{"formula": "V_Si near the 4H-SiC/SiO2 interface, SiO2 on both polar faces", "case": "SiO2 on Si-face 4H-SiC(0001), interface 1, 3.2 Å deep in the 4H-SiC, site with 4 C neighbours", "xc": "hybrid DFT (HSE06)", "remark": "one site in one model; the defect moves or rebonds away from this site; this method missed its lab check", "Fermi contact term of the C-13 hyperfine interaction on the highest-spin-density atom, charge state 0 [MHz]": 72.9}